Computed values

HSE06 on r2SCAN geometries run on a-InGaZnO4 at a low density of 5.24 g/cm³, Zn atom (bonded to 4 O; 3.79 Å from the defect) at an O vacancy holding one H (charge +1; as H on metal; the missing O was bonded to 1 In, 2 Ga and 1 Zn; nearest metals Ga at 2.0 Å, Ga at 2.0 Å, Zn at 2.1 Å, In at 2.4 Å and Zn at 3.7 Å) (remark: such values missed their lab check; a learned potential made the glass; the structure isn't a minimum in HSE06) finished: ⁶⁷Zn C_Q = 27.6 MHz
transition-state theory on rev-vdW-DF2//r2SCAN+rVV10 run on amorphous SiO2 with 4.1 OH per nm², MoOF4 adsorbed on a full inhibitor layer of bis(dimethylamino)dimethylsilane (bound by SiMe2(NMe2)2 + H* → SiC4H12N* + C2H7N; 2.1 per nm²), 1.45 nm² cell, gas at 10 Pa (remark: not checked against measurements; one patch of a glass that a learned potential made; the slab has a lower form; with estimated vibrations) finished: log10(θ) at adsorption-desorption equilibrium for the intact molecule, 400 °C, reactions ignored = -7.2